Computed values

formula; symmetry; case; functional; ²⁵Mg nuclear quadrupole coupling constant [MHz]; nuclear quadrupole coupling asymmetry η; Voronoi spin population of the atom [electrons]
rock salt magnesia; -; N_O–Li_Mg pair, charge +3, spin 1/2, about Cs symmetry, nucleus: Mg with 6 O at 2.03 to 2.38 Å, 3.3 Å from the atom with the most spin, mean of 2 alike; hybrid DFT (HSE06); 7.69; 0.10; 0.003
alpha-Al2O3; R-3c; Ga on Al's site next to Mg on Al's site, charge +2, spin 3/2, about C1 symmetry, nucleus: Mg with 6 O at 1.89 to 2.22 Å, part of the defect, 3.25 Å from the atom with the most spin; hybrid DFT (HSE06); 14.9; 0.07; -0.003